Simulation summary

1. Aurivillius-phase SBT [#36], point defect Cr_{i}, at the chemical-potential limit giving the lowest formation energy, Δμ(Cr) = -2.76 eV (elemental reference): r2SCAN with HSE06 band edges (remark: a lower state may be missing; not checked against measurements) E_form at the VBM (q = +5) -9.16 eV, E_form at the VBM (q = +4) -7.32 eV, E_form at the VBM (q = +3) -5.08 eV, E_form at the VBM (q = +2) -2.63 eV, E_form at the VBM (q = +1) 0.52 eV, midgap formation energy 0.21 eV
2. tetragonal BaTiO3 [P4mm], Gd on Ti's site, with the pure elements as reservoirs: hybrid DFT (HSE06) (remark: the perfect host is probably unstable at 0 K; a hybrid suits this metal reservoir poorly; the guest's 4f shell is frozen; not checked against measurements) E_form at the VBM (q = +1) 2.22 eV